- W2SSe3, ultrathin sheet: DFT-PBEsol (remark: doubtful) ionisation energy 5.43 eV
- ZrS2, sheet: WC conduction band minimum below the vacuum level 5.31 eV
- InAl2N3 [P3m1], -3% axial strain along [1-100] at fixed cross-section: PET-MAD-S 1.6+D3(BJ) (machine-learned potential) E(ε) − E(0) 10.67 meV atom⁻¹, σ_uniaxial (tensile > 0) -9.592 GPa
- In7P5As2 [C2], C2 configuration, 48% heteroatomic pairs: PET-OMAD-S (machine-learned potential) B_0 62 GPa
- Mg2VO4 [Fd-3m], no spin: DFT-PBEsol (remark: doubtful: the average over energy may be far from the value at the Fermi level itself, and can even change the other way) density of states within about 0.4 eV of the Fermi energy 0.736 states/eV per atom
- B7N2P3As2 [Imm2]: DFT-PBEsol (remark: without LO-TO splitting) highest Γ-point phonon frequency 881 cm^-1
- Zr3N2 [R-3c]: DFT-PBE average volume per atom 14.5 Å³/atom
- SnGe2 [P-6m2]: DFT-PBE formation energy per atom 0.06 eV per atom
- TaVO5 [Pmn21]: PBEsol0 computed energy gap 3.92 eV
- TiMo3Co8 [P-4m2]: PET-OMat-S (machine-learned potential) lowest zone-centre optic mode frequency (negative when imaginary) -45.66 cm^-1
- Cu2Br3 [R-3c]: PET-OMat-S (machine-learned potential) lowest zone-centre optic mode frequency (negative when imaginary) 43.50 cm^-1
- Ni4SiGe3 [Pm], at 1.5 GPa: DFT-PBE density of states within about 0.2 eV of the Fermi energy 0.315 states/eV per atom
- Au5Sb [R32], biaxially strained by +0.8% in the (0001) plane: PBE+D3(BJ) (remark: doubtful) density of states within about 0.2 eV of the Fermi energy 0.259 states/eV per atom
- CuPt-ordered Ga2PAs [R3m]: DFT (LDA) length of lattice vector a 3.885 Å, length of lattice vector c 19.05 Å, theoretical density 4.908 g cm⁻³, mean nearest-neighbor separation 2.358 Å
- SiSn [R-3m]: DFT (LDA) density of states within about 0.2 eV of the Fermi energy 0.237 states/eV per atom
- InGaAlP3 [P3m1], biaxially strained by +1% in the (0001) plane: DFT-r2SCAN E(ε) − E(0) 2.397 meV atom⁻¹, average in-plane stress (tensile positive) 1.708 GPa